Crystal  Symmetry  Case  Method  Remark  Electron band mass [mₑ]  observed
monoclinic GeH₃BCl₅AsSi  P2₁/m  at 1 GPa  r2SCAN-L  -  2.13  -
triclinic C₁₁H₁₂FIN₄O₃  P1  at 2 GPa  HSE12s+SOC  doubtful  1.45  -
Al5InP2As4  P3m1  -  DFT (r2SCAN)  -  0.33  -
rhombohedral MgLa₂SnO₆  R3̄  -  SG4  -  0.71  -
monoclinic SnSc₂Se₂Te₂  C2  C2 order  revTPSS  -  0.45  -
triclinic gallium tantalate  P1  -  DFT (r2SCAN)  -  1.44  -
tetragonal K₂LiAg₃V₂O₈  P4̄  -  DFT (r2SCAN)  -  0.96  -
CdAt2  R-3m  -  r2SCAN+rVV10  -  0.14  -
orthorhombic hydrogen chloride  Pnma  at 6 GPa  SCAN  -  0.57  -
monoclinic thiourea  P2₁/c  at 2 GPa  vdW-DF-C09  -  0.96  -
monoclinic Y₃Lu₃Ta₂O₁₄  C2  +3.6% shear strain between [010] and [001]  r2SCAN+rVV10  -  1.15  -
orthorhombic Mo₃WTe₈  Imm2  -  DFT (LDA)  doubtful  0.45  -
SiC  P3m1  +1% uniaxial strain along [1-100]  DFT (PBEsol)  -  0.35  unstrained SiC (6H, P63mc): electron mass 0.69 m_e
trigonal MgCd₃Zn₂Se₆  P3m1  -  DFT (PBEsol)  -  0.09  -
alpha-TeO2  P41212  +2% biaxial strain in the (001) plane  DFT (r2SCAN)  -  0.95  -
In4GaBN6  P3  -  LAK  -  0.11  -
Rb2Ag2ZrSe4  C222  -  DFT (r2SCAN)  -  0.38  -
triclinic C₁₀H₁₂N₂O₈S₂  P1̄  -  r2SCAN+D3(BJ)  doubtful  5.80  -
triclinic C₈H₇BrO₂Ru  P1̄  -  r2SCAN+D3(BJ)  doubtful  2.57  -
C4Si  R3m  +2.4% uniaxial strain along [0001], other dimensions held  DFT (PBEsol)  -  0.43  -
tetragonal vanadyl phosphate  P4₂/mbc  -  vdW-DF3-opt1  -  2.82  -
monoclinic C₈H₃₂B₆CrO₂  P2₁/c  at 1.5 GPa  r2SCAN+rVV10  not the ground state; doubtful: the cells may be in different spin or electronic states, so their differences needn't come from the stated change  6.23  -
Se  C2221  -  DFT (LDA)  doubtful: it relaxed to a cell whose proportions differ from the given one's by over 8%  0.85  -
tetragonal CsSrBi  P4/nmm  at 3 GPa  SG4  -  0.17  -
CS2  P42/mnm  at 1.5 GPa  TASK  doubtful  1.30  -
PbCd5Se4Te2  P3m1  -  DFT (r2SCAN)  -  0.21  -
Zn7HgSe7Te  P3m1  -  DFT (r2SCAN)  -  0.11  -
NiAs-type beryllium selenide  -  at 4 GPa  GLLB-SC  -  0.39  -
monoclinic BeSb₂  P2₁/c  at 5 GPa  DFT (r2SCAN)  doubtful  0.22  -
monoclinic Al₂Ti₂O₇  C2/c  -  mBEEF  -  2.86  -
KMgBiCl6  P312  at 3 GPa  rSCAN  -  1.22  -
InPS3  Immm  -  DFT (PBEsol)  doubtful: two programs disagree under PBEsol  0.52  -